We ran PBEsol on substitutional sulfur on the nitrogen site (S_N) (next to 3 Ge) in ordered Ge2.5Si0.5N4 in I-4 (doped with 12.5% sulfur) and found that its calculated maximum gap around the Fermi energy is 0.761 eV and its calculated energy separation between the highest filled and lowest empty states is 0.000 eV. When substitutional cadmium on the aluminum site (Cd_Al) in Al2PbS4 in Cccm (site fraction 1/8) is calculated with rSCAN, the calculated maximum gap around the Fermi energy is 2.895 eV and the calculated energy separation between the highest filled and lowest empty states is 0.000 eV.